| formula | symmetry | theory | volume [Å³ per atom] |
|---|---|---|---|
| Ba2CaBi2 | Pnma | r²SCAN+rVV10 | 42.8 |